First-principles data

Ca6MoO8 in No. 225 was studied in DFT (r2SCAN), where its cell volume per atom equals 14.1 Å³/atom.
Sr3Mg6In5 in No. 71 was studied in DFT (r2SCAN), where its cell volume per atom equals 27.4 Å³/atom.